Calculated properties

Crystal & Symmetry & Case & Theory & Remark & Result \\
\hline
MAX-phase Ti$_2$GaN & - & titanium-site tin (Sn$_{Ti}$), sublattice concentration 1/16 & PET-OMat-S (machine-learned potential) & - & energy of substitution 4.36 eV \\
TaRh & P2/m & (001)-oriented surface, 18.1 Å thick film & GGA-PBEsol & - & γ$_{surf}$ 2.52 J m-2 \\
Hf$_3$Zr$_2$C$_2$N$_3$ & I4mm & neutral carbon vacancy (V$_{C}$) (next to 5 Hf and 1 Zr), 50-atom supercell & HSE06 hybrid DFT & - & density of states within about 0.4 eV of the Fermi energy 0.218 states/eV per atom \\
Mg$_{12}$AuIn$_3$ & P4/mmm & indium-site cadmium (Cd$_{In}$) (site 1 of 2), sublattice concentration 1/6 & WC & doubtful: it includes the strain energy of another functional's geometry & energy of substitution 0.13 eV \\
TaMn$_2$S$_6$ & C2/m & neutral hydrogen interstitial (H$_{i}$), 27-atom supercell & r2SCAN+rVV10 & - & density of states within about 0.4 eV of the Fermi energy 0.351 states/eV per atom; spin polarization P close to the Fermi level -28.88 %; total spin moment per cell 14.53 Bohr magnetons; maximum spin magnetic moment on a single atom 2.823 Bohr magnetons \\
MgAlInSnO$_6$ & R3 & - & MACE-MPA-0 (machine-learned potential) & - & E$_f$ -2.31 eV/atom \\
RuNiCuAl$_2$ & I4mm & (110)-oriented surface, 6.3 Å thick film & r2SCAN meta-GGA & - & E$_{vac}$ − E$_F$ 4.77 eV \\
La$_8$AgCu$_2$ & C2/m & (110)-oriented surface, 9.9 Å thick film & HSE06 hybrid DFT & - & E$_{vac}$ − E$_F$ 2.65 eV \\
SrCaIrGaO6 & Cm & - & r2SCAN meta-GGA & - & calculated energy band gap 0.00 eV \\
Hg2TeBr3 & P21/c & - & r2SCAN+D3(BJ) & - & cell parameter a 7.553 Å; unit-cell parameter b 10.03 Å; length of lattice vector c 11.63 Å \\
Ta$_{11}$TiAl$_3$C$_9$ & Cm & near pair & GGA-PBEsol & - & density of states within about 0.4 eV of the Fermi energy 0.274 states/eV per atom \\
Ba$_7$Ca & Fm$\bar{3}$m & calcium-site hafnium (Hf$_{Ca}$), sublattice concentration 1/4 & HISS & doubtful: a missing or small moment may come from starting with too little spin, or none & density of states within about 0.4 eV of the Fermi energy 1.466 states/eV per atom \\